First-principles data

According to rSCAN, Ti<sub>2</sub>GeO<sub>6</sub> [C222] (remark: doubtful: it includes the strain energy of another functional's geometry) has a mixing enthalpy with respect to P6222 TiO<sub>2</sub> and P6222 GeO<sub>2</sub> of -17.42 meV per atom.